{"compound": "tungsten trisulphide", "space_group": "P4/ncc", "method": "DFT (PBE)", "formation energy [eV/atom]": -0.3}